Computed values

r²SCAN predicts that Sc4Ru2RhSn (space group R-3m) has an ε′(633 nm) of -1.0 and an imaginary part of the dielectric function at 633 nm of 12. r²SCAN gives Ag$_3$Ba (space group No. 62) an ε′(633 nm) of -7.3 and an imaginary part of the dielectric function at 633 nm of 15.